Computed values

reaction Ru(EtCp)2* → Ru(EtCp)* + (EtCp)* on Ru(10-15) precovered with 1.2 (EtCp) per nm², lateral cell area: 1.69 nm² by harmonic transition-state theory on RPBE//rev-vdW-DF2 (remark: the barrier may be far too high, as the path may not begin at the reactant's lowest pose; may be too fast, as any rise to the separated fragments isn't counted) -> base-10 logarithm of the reaction probability per incident gas molecule at 300 °C, if not blocked by the layer -10.0
hydroxylated α-Al2O3(1-102) with terminal and bridging OH densities of 4.1 and 4.1 nm⁻² respectively, ordered monolayer of the aminosilane C14H16F17NSi (O-H* + R-SiMe2(NMe2) → O-SiMe2R* + HNMe2, R = 1H,1H,2H,2H-perfluorodecyl) by rev-vdW-DF2 (remark: not checked against measurements; a small difference, which magnifies errors) -> energy change per molecule added on taking the packing density from 2.05 to 2.74 per nm² (negative if energy is released) -0.9 eV
In-Zn-O in the amorphous phase (In:Zn at. ratio 1:1), In atom (bonded to 5 O; 3.92 Å from the defect) at an O vacancy with one H 2.2 Å away (charge -1; as H on metal; the missing O was bonded to 2 In and 1 Zn; the metals nearest to the vacant site are In at 1.6 Å, In at 1.8 Å, Zn at 2.3 Å, In at 3.2 Å and In at 3.3 Å) by LAK on r2SCAN geometries (remark: such values missed their lab check, which had only other elements; a learned potential made the glass; the structure isn't a minimum in HSE06; it may ionize in a larger cell; metals trap two of the electrons, and in HSE06 such forms are almost never as stable as charge +1) -> QCC C_Q for In-115 -200 MHz
reaction Zr(CH3O)(MeCp)2(CH3)* → Zr(CH3O)(MeCp)2(CH2)* + H* on Al-terminated D023-ZrAl3(110) by rev-vdW-DF2 -> length of the breaking C-H bond in the transition state 1.53 angstrom, magnitude of the imaginary vibrational wavenumber at the saddle point, slab kept rigid 1155 cm⁻¹, q_ads(TS), net Bader charge -1.19 e, change in forward activation energy on including zero-point energy -0.15 eV
an interstitial O2 molecule in amorphous In-Ga oxide (In:Ga = 1:2) by HISS (remark: a learned potential made the glass; not checked against measurements; it may sooner change its charge at most sites; a lower hop is often missed; one hop doesn't show how mobile it is; the sites that gave a value needn't be typical) -> standard deviation of the lowest single-hop O2 migration barrier over void-adjacent sites in charge state 0 0.95 eV
isolated ZnO(10-10) slab of 6 cation planes built from the P6_3mc wurtzite phase, 2×1 cell, bare, 1 Ca_Zn per 34 Å² cell, dopants in the middle layers by one-shot HSE06 on r2SCAN+rVV10 orbitals and geometries (remark: not checked against measurements; the k-mesh can miss a band edge) -> IE (higher-E_vac face) 7.06 eV, ionization energy of the surface with the lower vacuum level 6.92 eV, electron affinity (EA) at the higher-vacuum-level face 4.56 eV, electron affinity (EA) on the lower-vacuum-level side 4.42 eV, theoretical bandgap (counting any surface states) 2.50 eV
bare Mo(110), band of the twist of CH2 bonded to C and three Mo (mixed with the antisymmetric deformation of CH3 bonded to C; rock of CH3 bonded to C; one mode per cell) at the reacting site before the step Et* → CH2=CH2* + H* (earlier: Et is adsorbed alone), 1.1 nm² cell by r2SCAN+rVV10 (remark: such values missed their lab check in r2SCAN+rVV10) -> vibrational frequency in the harmonic approximation 1167 cm⁻¹, harmonic wavenumber ν̃ of the deuterated analogue (D instead of H) 897 cm⁻¹
B on Ti's site in amorphous TiSi, mean over sites by r2SCAN (remark: not checked against measurements; a learned potential made the glass; some hops differ from the host atom's; only 2 sites gave a value; sites were chosen for an easy hop of the host's atom) -> binding energy with an adjacent titanium vacancy, positive when binding is favorable 0.39 eV, Ea(vacancy hop) − Ea(Ti self-hop), from barrier difference minus vacancy binding -0.18 eV
ZB gallium arsenide, Ta interstitial, spin-3/2 center with charge +2 and near-Td symmetry by HSE06 -> total spin population on the As atoms 0.78 electrons, total spin population on the Ga atoms 0.37 electrons, total spin population on the Ta atoms 1.84 electrons
single adatom of Ni at a step of type A (square microfacet) on Ti(0001) by transition-state theory on RPBE with PBEsol's prefactor (remark: the same calculation in r2SCAN+rVV10 missed its lab check on barriers) -> ledge-diffusion hop rate per path along the step bottom at 25 °C 1.6e+06 s⁻¹, ledge-diffusion hop rate per path along the step bottom at 100 °C 3e+07 s⁻¹, ledge-diffusion hop rate per path along the step bottom at 250 °C 8.6e+08 s⁻¹, ledge-diffusion hop rate per path along the step bottom at 400 °C 5.5e+09 s⁻¹
Ga2Te3 (monolayer, structure type α-In2Se3), relaxed from a polar seed structure with metal-anion tetrahedra below and octahedra above by PBEsol with spin-orbit coupling (remark: not checked against measurements; rough, as the gap is nearly or fully closed; the polar form is unstable; another form is lower than the polar one) -> valence band maximum at the Γ point with respect to the top-surface vacuum level -5.019 eV, conduction band edge position Ec relative to the upper vacuum level, at 0.96 of the way from the zone center to M -4.903 eV
hydroxylated α-cristobalite SiO2(101) (single silanols, 4.9 OH/nm²), band of the bend of OH bonded to Si (mixed with the motion of the slab's own bonds; one mode per cell) at the reacting site before the step O-HfCl3* + H2 → O-HfHCl2* + HCl (earlier: HfCl4 binds at O-H and loses Cl as HCl), A_cell = 1.6 nm² by rev-vdW-DF2 (remark: not checked against measurements; less sure, as it couples to atoms that were held) -> infrared band strength per cell for out-of-plane polarisation 39 km/mol
O vacancy near the SiO2/Al0.25Ga0.75N interface, polar faces of Al0.25Ga0.75N, SiO2/Al0.25Ga0.75N interface #2 (N-polar, (000-1)), 1.4 Å on the amorphous SiO2 side, bonded to 2 Si by HSE06 (remark: one site in one model; a metastable level; this method missed its lab check) -> Fermi level position above the Al0.25Ga0.75N VBM where the stable charge state changes between +1 and 0 1.41 eV, CTL (+1/0) depth below the Al0.25Ga0.75N CBM 2.31 eV, (+1/0) charge transition level above the a-SiO2 VBM 2.27 eV, (+1/0) charge transition level below the CBM of amorphous SiO2 5.20 eV
the reactant complex of the gas-phase ligand exchange MoO2F2 + SiH(CH3)3 → MoH(O)2F + SiF(CH3)3, singlet by PW6B95-D3(BJ)//ωB97X-D3(BJ) (remark: not checked against measurements) -> relative enthalpy at 298 K (vs. separated reactants) -21.9 kJ mol⁻¹
Ti3SiC2 (titanium silicon carbide) in #194, substitutional Ir impurity at the Si site by RPBE on r2SCAN geometries (remark: not checked against measurements) -> Ir impurity formation energy, referenced to bulk Ir and bulk Si 0.36 eV
Si3N4 (silicon nitride), knocked-on silicon atom, β-Si3N4 structure, PKA coordinated by 4 N, 182-atom supercell, 0 K, recoil direction ~3° from [0001] and 31° from the direction to a bonded neighbor, impact parameter 0.1 Å with the Si atom 2.9 Å ahead by r2SCAN molecular dynamics -> maximum excursion d_max of the primary knock-on atom (PKA) following a recoil of 42.8 eV 2.30 angstrom, maximum excursion d_max of the primary knock-on atom (PKA) following a recoil of 51.4 eV 2.37 angstrom, maximum excursion d_max of the primary knock-on atom (PKA) following a recoil of 61.6 eV 2.44 angstrom, maximum excursion d_max of the primary knock-on atom (PKA) following a recoil of 74 eV 2.53 angstrom, maximum excursion d_max of the primary knock-on atom (PKA) following a recoil of 88.7 eV 2.63 angstrom, maximum excursion d_max of the primary knock-on atom (PKA) following a recoil of 97.2 eV 2.69 angstrom